compound & symmetry & method & result \\
\hline
LaCo$_2$SiGe & I4mm, tetragonal & r2SCAN & theoretical density 7.190 g/cm³; ⟨d$_{NN}$⟩ 2.456 Å; average bond length from Ge to its 4 closest atoms 2.346 Å; average bond length from Si to its 4 closest atoms 2.260 Å \\
Ti$_5$MoAl$_2$C$_4$ & P-3m1, trigonal & HSE06 & density of states N(E) averaged over approximately E$_F$ ± 0.4 eV 0.250 states/eV per atom \\